DFT (PBE) predicts that the (100) surface of HfO2 in P42/nmc (10.8 Å film) has a CBM depth below vacuum of 2.00 eV. When HfO2 (phase not stated) is measured, the electron affinity is 2.5 eV.
DFT (PBE) predicts that a (110)-oriented zinc blende BP surface in #216 (slab thickness = 11.2 Å) has a CBM depth below vacuum of 5.31 eV.
RPBE predicts that a sheet of SnGeSe4 has a CBM depth below vacuum of 5.34 eV.
HSE06@PBE gives a (11-20)-oriented B2NP surface in #156 (slab thickness = 8.6 Å) a CBM depth below vacuum of 3.38 eV.
DFT (PBE) predicts that a (110)-oriented thortveitite-type Mg2As2O7 surface in #12 (slab thickness = 5.2 Å) has a CBM depth below vacuum of 4.52 eV.
DFT (PBE) gives a (11-20)-oriented MgAu2TiGe2 surface in #160 (slab thickness = 4.3 Å) a CBM depth below vacuum of 4.16 eV.
r2SCANh gives a (100)-oriented Pb3STe2 surface in #139 (slab thickness = 8.9 Å) a CBM depth below vacuum of 3.77 eV.
DFT-LDA predicts that the (11-20) surface of SnSi3C4 in P3m1 (6.4 Å film) has a CBM depth below vacuum of 4.72 eV.
vdW-DF-C09 predicts that a two-dimensional crystal of Hf2ZrS3Se3 in #8 (2-layer-thick film) (remark: doubtful) has a CBM depth below vacuum of 5.18 eV.
PBEsol+D3(BJ) predicts that the (11-20) surface of hexagonal-diamond Ge in P63/mmc (8.0 Å film, hydrogen-capped) has a CBM depth below vacuum of 2.96 eV.
DFT (PBE) predicts that a (0001)-oriented corundum-type In2O3 surface in #167 (slab thickness = 7.3 Å) has a CBM depth below vacuum of 5.17 eV. Measurements on In2O3 (Ia-3) find an electron affinity of 4.5 eV.
revPBE+D3(BJ) gives a (11-20) film of MgZnSe2 (about 10 Å thick) a CBM depth below vacuum of 3.41 eV.
vdW-DF-C09 gives the (10-10) surface of NaLaTe2 in R-3m (7.9 Å film) a CBM depth below vacuum of 3.58 eV.
HSE06@PBE gives a (010)-oriented Cd2ZnS2Se surface in #44 (slab thickness = 18.2 Å) a CBM depth below vacuum of 4.11 eV.
DFT-LDA predicts that a (110)-oriented BN surface in #216 (slab thickness = 3.8 Å) has a CBM depth below vacuum of 6.09 eV. When BN (cubic, F-43m) is measured, the electron affinity is -0.3 eV.
PBE+D4 predicts that a sheet of Sb2SeTe2 in R3m (2 layers) (remark: doubtful) has a CBM depth below vacuum of 4.41 eV.